First-principles data

h-BN (P6_3/mmc), B_N-V_N, measured cell parameters, net charge 0, electron spin 1/2, defect symmetry close to Cs
functional: HSE06 hybrid DFT
total boron spin population: 0.83 electrons
total nitrogen spin population: 0.17 electrons

4H-CSi, B_Si-F_C, 4H crystal, complex on hexagonal (h) silicon and cubic (k) carbon sites, Q = +1, electron spin 1/2, roughly C1 geometry
functional: DD-PBE0 on HSE06 geometries
remark: this charge is never the stable one
total boron spin population: 0.05 electrons
total carbon spin population: 0.19 electrons
total fluorine spin population: 0.10 electrons
total silicon spin population: 0.66 electrons

α-GaN, B_Ga-Ga_i, charge state 0, total spin 1/2, point group approx. Cs
functional: HSE06 hybrid DFT
total boron spin population: 0.21 electrons
total gallium spin population: 0.27 electrons
total nitrogen spin population: 0.52 electrons

hafnon (HfO4Si), B_Si-Ti_Hf, charge state 0, total spin 1/2, point group approx. Cs
functional: r2SCAN on HSE06 geometries
remark: a lower, rearranged state exists
total boron spin population: 0.00 electrons
total hafnium spin population: -0.01 electrons
total oxygen spin population: 1.05 electrons
total silicon spin population: 0.00 electrons
total titanium spin population: -0.04 electrons